Computed values

According to PBE, orthorhombic Ge2Si2TaTi3 in Pmmm, #47 (+1.5% uniaxial strain along [010]) has a V/N of 16 Å3/atom.
According to rev-vdW-DF2, monoclinic ordered W0.5Mo0.5O3 in P21/m, #11 (+2.25% biaxial strain in the (001) plane) has a cell parameter a of 3.927 Å, a unit cell dimension b of 3.822 Å, a lattice constant c of 13.76 Å, a crystallographic density Dx of 6.049 g/cm3, an avg. NN distance rNN of 1.792 Å and a minimum distance from W to its nearest neighbors of 1.709 Å.
At the PBE level, rhombohedral Al3CrO6 in R3, #146 shows a highest spin moment of any atom of 2.800 μB.
According to GFN1-xTB (tight binding), orthorhombic C3Ti2V in Immm, #71 (+0.5% biaxial strain in the (100) plane) has a V/N of 9 Å3/atom.